Simulation summary

At the r2SCAN meta-GGA level, B at the Σ7(321)[$\bar{1}$11] symmetric tilt GB in bcc Mo (interstitial, 5.38 solute atoms per nm²) (remark: the solute changed the boundary's structure) shows a shortest B-Mo distance of 2.22 Å, a shortest B-B distance of 2.73 Å, a Bader charge of the B solute of -0.89 e and an expansion normal to the boundary, relative to the clean one of 0.24 Å.